First-principles data

According to r²SCAN, Sr2MoO5 (P21/c) has a calculated density of 5.28 g/cc, a decomposition energy ΔEd (compound minus competing phases) of 3 meV atom⁻¹ and a cohesive energy per atom of 5.76 eV/atom.
According to r2SCAN+rVV10, AuGaSiO5 (P21/c) has a calculated density of 6.70 g/cc, a decomposition energy ΔEd (compound minus competing phases) of 56 meV atom⁻¹ and a cohesive energy per atom of 5.05 eV/atom.
At the r2SCAN+U level, AgNiFe9F30 (P-1) shows a calculated density of 3.68 g/cc and a decomposition energy ΔEd (compound minus competing phases) of 15 meV atom⁻¹.
At the r2SCAN+rVV10 level, Y2GeTe4 (Pnma) shows a calculated density of 5.66 g/cc, a decomposition energy ΔEd (compound minus competing phases) of 78 meV atom⁻¹ and a cohesive energy per atom of 4.40 eV/atom.
At the r²SCAN level, Sc2MoO5 (P21/c) shows a calculated density of 4.87 g/cc, a cohesive energy per atom of 6.64 eV/atom and a total DOS at the Fermi energy of 0.054 per eV per atom.
Experimentally, MoN (hexagonal) has a density of 9.2 g/cm³ (298 K). According to r²SCAN, molybdenum mononitride (Pnma) (no spin) has a calculated density of 9.08 g/cc, a cohesive energy per atom of 5.72 eV/atom and a total DOS at the Fermi energy of 0.357 per eV per atom.
Experimentally, BiB3O6 (C2) has a density of 4.9 g/cm³. At the r²SCAN level, α-BIBO shows a calculated density of 4.93 g/cc, a decomposition energy ΔEd (compound minus competing phases) of 12 meV atom⁻¹ and a cohesive energy per atom of 6.09 eV/atom.
At the r²SCAN level, LiPt2Al (I4/mmm) shows a calculated density of 13.20 g/cc, a decomposition energy ΔEd (compound minus competing phases) of -60 meV atom⁻¹, a cohesive energy per atom of 5.15 eV/atom and a total DOS at the Fermi energy of 0.17 per eV per atom.